Computed values

According to PET-OMAD-S (machine-learned potential), tetragonal CaAg2In (space group P4/mmm) has a formation energy per atom of -0.21 eV per atom.

At the GGA-PBEsol level, orthorhombic ZrNiGeSi (space group Pmn2_1) shows a formation energy per atom of -0.61 eV per atom.

According to SOGGA, tetragonal GdAgO (space group P4/nmm) has a magnetic moment per atom of 2.33 μB per atom.

According to LDA, monoclinic Ga2Ge2O7 (space group C2/m) has an electron effective mass of 0.27 mₑ.